kagome-staircase Mn₃V₂O₈ | LDA+U, by the generalised Bloch theorem | gain of a spin spiral over the lowest collinear order, by the generalised Bloch theorem: 0.0 meV per magnetic atom
FeAlO3 (space group C2/m) | LDA+U, by the generalised Bloch theorem | gain of a spin spiral over the lowest collinear order, by the generalised Bloch theorem: 11.5 meV per magnetic atom | period of the spin spiral, by the generalised Bloch theorem: 11 Å
Sr₃MnAsF₅ (space group #186) | LDA+U, by the generalised Bloch theorem | gain of a spin spiral over the lowest collinear order, by the generalised Bloch theorem: 6.9 meV per magnetic atom | period of the spin spiral, by the generalised Bloch theorem: 6 Å
Fe4Ga2O9 (space group C2/m) | LDA+U, by the generalised Bloch theorem | gain of a spin spiral over the lowest collinear order, by the generalised Bloch theorem: 8.9 meV per magnetic atom